{"compound": "tetragonal AgAs4Ba2Cu2Li", "space_group": "P-4m2, #115", "method": "r2SCAN+SOC", "remark": "doubtful: it includes the strain energy of another functional's geometry", "energy of mixing from BaAgCuAs2 and BaLiCuAs2 in the P4/nmm structure [meV/atom]": -12.78}